DFT results

Within ωB97M-V//ωB97X-D3(BJ), O atom loss from gas-phase SiO(OH)⁻ to give Si(OH)⁻ (remark: not checked against measurements) is found to have an energy of dissociation at 0 K of 7.94 eV. An O atom (bonded to 1 In, 1 Ga and 2 Zn; 3.33 Å from the defect) at interstitial H (charge -1; as H on metal; nearest metals Zn at 1.7 Å, Zn at 1.7 Å, In at 2.6 Å, Ga at 3.3 Å and Zn at 3.3 Å) in non-crystalline InGaZnO4 was studied in LAK on r2SCAN geometries (remark: such values missed their lab check; a learned potential made the glass; usually not the lowest form at this charge), where its NQCC C_Q for ¹⁷O equals 1.87 MHz.